Simulation summary

r2SCAN predicts that Hf2ZrPd4Si4 (hafnium zirconium palladium silicide) in Immm has a cell volume per atom of 15.9 A^3/atom.
r2SCAN gives Bi2CuIrO6 (bismuth copper iridium oxide) in P21/c a cell volume per atom of 12.6 A^3/atom.
r2SCAN gives Mn3Rh4Ge (manganese rhodium germanide) in I4/mmm a cell volume per atom of 13.8 A^3/atom.
r2SCAN predicts that Ca3Y2NpN6 (calcium yttrium neptunium nitride) in C2/m has a cell volume per atom of 14.7 A^3/atom.